compound, space group, case, theory, remark, surface energy [J/m²]
TaNbMoP3(010), Cm, d_slab = 8.2 Å, PBEsol, -, 2.71
HfPdNi(110), I4mm, d_slab = 9.3 Å, SevenNet-0 (machine-learned potential), -, 1.30
FeZn2(001), I41/amd, d_slab = 16.3 Å, HSEsol, doubtful: it includes the strain energy of another functional's geometry, 1.87
TiVO4, I41md, "(100) surface, 9.7 Å film", r²SCAN+D3(BJ), doubtful: it includes the strain energy of another functional's geometry, 0.84
ordered PbS0.75Se0.25(100), P21/m, d_slab = 7.9 Å, LDA, doubtful: it includes the strain energy of another functional's geometry, 0.51
BaMo3Te3(0001), P63/m, d_slab = 11.4 Å, PET-MAD-S 1.6 (machine-learned potential), -, 0.85
Lu2Pt(001), Pnma, d_slab = 12.7 Å, r²SCAN+SOC, doubtful: it includes the strain energy of another functional's geometry, 1.22
PbCO2Cl(110), C2/m, d_slab = 4.1 Å, BLYP, doubtful: it includes the strain energy of another functional's geometry, 0.02
MgV2Ir3(110), P4/mmm, d_slab = 9.9 Å, SevenNet-0 (machine-learned potential), -, 1.81
CaMg6Y2, P6/mmm, "(10-10) surface, 15.6 Å film", optB88-vdW, doubtful: it includes the strain energy of another functional's geometry, 0.88
InSn3Bi(010), P21/m, d_slab = 8.0 Å, PBEsol+D3(BJ), doubtful: it includes the strain energy of another functional's geometry, 0.83
Ba5ZnIn2(010), Pbam, d_slab = 7.1 Å, SOGGA, doubtful: it includes the strain energy of another functional's geometry, 0.41